Calculated properties

cubic Mg2CeLa (Fm-3m, cubic), ε_biax = +1% in the (001) plane by PBEsol (remark: doubtful) → D(E) averaged from about 0.2 eV below to about 0.2 eV above EF 2.646 states/eV per atom, spin polarisation in the vicinity of the Fermi level 58.73 %
ZrTi2N3 (Immm), -1% uniaxial strain along [010] by PBE → a 3.099 Å, lattice parameter b 4.353 Å, c-axis lattice parameter 9.306 Å, theoretical density 6.056 g cm⁻³, average nearest-neighbor distance ⟨dNN⟩ 2.137 Å, minimum distance from Ti to its nearest neighbors 2.118 Å
trigonal PbSi3C2Ge2 (P3m1, trigonal) by LDA → formation energy 0.27 eV per atom
2H-gallium arsenide, cell parameters taken from AlAs by PBEsol → incompressibility 65 GPa [measured: unstrained GaAs (F-43m): bulk modulus 75.3 GPa (298 K, adiabatic)]
trigonal TiPbCSn (P3m1, trigonal), pressure: 2 GPa by PBEsol → ΔV/V -2.642 %
orthorhombic Ba2SI2 (Ibam, orthorhombic) by PBE → a 8.704 Å, lattice parameter b 13.49 Å, c-axis lattice parameter 7.856 Å, theoretical density 4.036 g cm⁻³, average nearest-neighbor distance ⟨dNN⟩ 3.210 Å, minimum distance from Ba to its nearest neighbors 2.992 Å
CuAl3 (Cmmm) by r²SCAN → D(E) averaged from about 0.2 eV below to about 0.2 eV above EF 0.330 states/eV per atom, mean magnitude of the group velocity on the Fermi surface 11.52 10⁵ m/s
monoclinic Ag2In2Si (Cm, monoclinic), pressure: 4 GPa by PBEsol → longest In–neighbour distance in the first coordination sphere 3.101 Å, ΔV/V -5.934 %
orthorhombic KScHf2O6 (Amm2, orthorhombic) by SevenNet-0+D3(BJ) (machine-learned potential) → atomic volume 13.8 Å³/atom
Pb2ZrSnO6 (P4/mmm) by PBE → direction-averaged hole mass mh (harmonic mean) 1.724 m_e
GeSb2Se2Te2, sheet, +1.5% uniaxial strain along a shortest lattice vector by LAK (remark: doubtful) → electron affinity 4.97 eV
orthorhombic VWSe5 (Pmn2_1, orthorhombic), pressure: 2.5 GPa by HSE06 (remark: doubtful: the step to a band edge, which was taken from another method's bands, may not hold here) → theoretical energy gap 0.94 eV